Calculations on MgZnO2 (Cm) (+1.5% biaxial strain in the (001) plane) with PET-OMAD-S+D3(BJ) (machine-learned potential) yield a V/N of 11.8 Å3/atom.